First-principles data

trigonal KAgSeF6 (P312, trigonal) was studied in r²SCAN, where its F 2p PDOS per atom integrated over occupied states equals 5.5 and its occupied F 2p band centre relative to the VBM equals -3.77 eV.
Within r²SCAN, rhombohedral Yb-Ni compound Yb2Ni7 (R-3m, rhombohedral) is found to have a plasma energy of 2.84 eV, a root mean square (RMS) electron velocity on the Fermi surface of 1.54 ×10⁵ m/s, an electrical resistivity times electron MFP of 14.5 ×10⁻¹⁶ Ω m², a smallest intraband plasma frequency of 2.44 eV, a Drude plasma energy (maximum over directions) of 3.02 eV and a product of bulk resistivity and mean free path (ρ0λ) along the optimal axis of 13.7 ×10⁻¹⁶ Ω m².
Within r²SCAN, Cu3ZnGe (R-3m) is found to have a maximum ρλ over the transport axes of 19.9 ×10⁻¹⁶ Ω m².
Within r²SCAN+U, SrMn(SeO4)2 (R-3) is found to have a saturation magnetisation μ_0M_s of 0.37 T.
orthorhombic lithium mercury bromide LiHgBr3 (Cmc2_1, orthorhombic) was studied in r²SCAN+rVV10 shifted to the HSE06 gap, where its long-wavelength limit of the optical refractive index n∞ equals 2.03, its electronic part of the relative permittivity (εel) equals 4.14, its refractive index n (λ = 589 nm) equals 2.13, its optical anisotropy Δn in the long-wavelength limit equals 0.157, its optical birefringence at 589 nm equals 0.186 and its constringence equals 12.
trigonal ammonium hexafluorotitanate (P-3m1, trigonal) was studied in r²SCAN+rVV10, where its m* of holes parallel to the (001) plane equals 17 m₀ and its m*h,∥c equals 9.8 m₀.
rhombohedral cesium samarium selenide CsSmSe2 (R-3m, rhombohedral) was studied in r²SCAN+rVV10, where its me* (DOS) equals 1.2 m₀, its conduction-band effective DOS at 300 K equals 3.3e+19 per cm³, its energy distance from the lowest conduction band to the next equals 2.14 eV, its hole mass equals 0.75 m₀, its mdh* equals 1.5 m₀ and its 300 K effective density of valence-band states NV equals 4.7e+19 per cm³.
Within r²SCAN, Sr2NiCuGe4 (Amm2) is found to have a modulus of rigidity of 42.0 GPa, a Young's modulus of 105 GPa, a Poisson coefficient of 0.26, a mass density of 6.04 g/cm³, an incompressibility K of 70.4 GPa and an elastic anisotropy (universal index) of 0.27.
tetragonal zirconium iron boride ZrFe2B2 (I4/mmm, tetragonal) was studied in r²SCAN, where its V/N equals 11 A^3/atom.
hexagonal zirconium ruthenium gallium germanide Zr3RuGa3Ge2 (P-62m, hexagonal) was studied in r²SCAN, where its unsigned quadrupole coupling constant (QCC) of Ru equals 23.6 MHz, its highest-frequency Ru NQR line equals 7.08 MHz, its electric field gradient (EFG) Vzz at gallium nuclei equals -9.64 ×10²¹ V/m², its EFG asymmetry parameter η at the Ga site equals 0.18, its unsigned quadrupole coupling constant (QCC) of Ga equals 39.8 MHz and its highest-frequency Ga NQR line equals 20.0 MHz.
Within r²SCAN, rhombohedral Sc-Co-Cu-Al compound Sc4CoCu2Al (R-3m, rhombohedral) is found to have an interband contribution to ε2 at 3 eV of 11 and an interband contribution to ε2 at 5 eV of 8.4.
orthorhombic yttrium nickel rhodium boride Y2NiRh4B4 (Fmmm, orthorhombic) was studied in r²SCAN, where its Y 4d PDOS per atom integrated over occupied states equals 1.9, its Y 4d-band center vs. EF (occupied states) equals -3.25 eV, its Ni 3d PDOS per atom integrated over occupied states equals 8.7, its Ni 3d-band center vs. EF (occupied states) equals -2.82 eV, its Rh 4d PDOS per atom integrated over occupied states equals 8.1 and its Rh 4d-band center vs. EF (occupied states) equals -3.85 eV.
orthorhombic gadolinium molybdenum carbide GdMoC2 (Pnma, orthorhombic) was studied in r²SCAN (remark: metallic, and in good metals electrons carry most of the heat), where its bulk modulus divided by modulus of rigidity equals 1.92, its speed of longitudinal sound waves equals 6.22 km s⁻¹, its S-wave velocity VS equals 3.45 km s⁻¹, its mean sound speed equals 3.84 km s⁻¹, its ΘD equals 483 K and its minimum lattice contribution to the thermal conductivity equals 1.3 W/mK.
Within r²SCAN+U shifted to the HSE06 gap, orthorhombic neodymium dysprosium chromium oxide NdDyCr2O8 (F222, orthorhombic) is found to have a long-wavelength limit of the optical refractive index n∞ of 2.14, an electronic part of the relative permittivity (εel) of 4.57, a refractive index n (λ = 589 nm) of 2.47, an optical anisotropy Δn in the long-wavelength limit of 0.184, an optical birefringence at 589 nm of 0.211 and a threshold energy for direct absorption of 1 per micrometer of 2.29 eV.
Within r²SCAN, triclinic FeGeSi30 (P1, triclinic) is found to have a calculated E_gap of 0.7 eV.
Within r²SCAN+rVV10, hexagonal LiMnO4·3H2O (P6_3mc, hexagonal) is found to have a m* of holes parallel to the (001) plane of 38 m₀ and a m*h,∥c of 6.2 m₀.
Within r²SCAN, BaHf2O5 (C2/m) is found to have a me* (DOS) of 1.3 m₀, a conduction-band effective DOS at 300 K of 3.5e+19 per cm³, an energy distance from the lowest conduction band to the next of 0.22 eV, a hole mass of 4.9 m₀, a mdh* of 5.7 m₀ and a 300 K effective density of valence-band states NV of 3.4e+20 per cm³.
Within r²SCAN, tetragonal lanthanum manganese iridium silicide La2MnIr4Si3 (P-4m2, tetragonal) is found to have a V/N of 18 A^3/atom.
orthorhombic cesium sodium lithium hydride CsNa2LiH4 (Cmcm, orthorhombic) was studied in r²SCAN, where its V/N equals 17 A^3/atom.
monoclinic CsRbK2V2O7 (C2/m, monoclinic) was studied in r²SCAN, where its me* at 16° from [101] equals 3.2 m₀, its me* at 6° from [10−1] equals 4.5 m₀ and its electron effective mass along b equals 4.9 m₀.
Within r²SCAN+rVV10, orthorhombic Zr2Se3S (Pmn2_1, orthorhombic) is found to have a mdh* of 0.87 m₀, a 300 K effective density of valence-band states NV of 2e+19 per cm³ and a VB1–VB2 splitting of 0.00 eV.
monoclinic C7H9N3O (P2_1/c, monoclinic) was studied in r²SCAN+rVV10, where its calculated E_gap equals 3.8 eV.
trigonal titanium oxide Ti3O (P312, trigonal) was studied in r²SCAN, where its shortest Ti–O distance equals 2.11 Å.
Within r²SCAN, orthorhombic rubidium lithium sulfide Rb3LiS2 (Ibam, orthorhombic) is found to have a r2SCAN Eg w/o SOC of 2.51 eV.